Calculated properties

reaction MoO2(acac)2* → MoO2(CH3C(O)CC(CH3)O)(acac)* + H* on Mo(110) precovered with 11.4 Si per nm², 1.75 nm² cell, acac: acetylacetonate by optB88-vdW//rev-vdW-DF2 (remark: the same calculation in rev-vdW-DF2 missed its lab check on clean surfaces' barriers; the barrier may be too high, as the path starts above the reactants' lowest state; it binds differently on the clean surface) => transition-state energy relative to that on the clean surface, both referenced to the gas phase 3.84 eV
reaction Ru(Me-amd)(CO)* → Ru(CO)* + Me-amd* on Ru(0001) precovered with 9.8 O per nm², 1.02 nm² cell, Me-amd: N,N'-dimethylacetamidinate by optB88-vdW//rev-vdW-DF2 (remark: the same calculation in rev-vdW-DF2 missed its lab check on clean surfaces' barriers; DFT didn't follow the whole path; it binds differently on the clean surface) => transition-state energy relative to that on the clean surface, both referenced to the gas phase 1.98 eV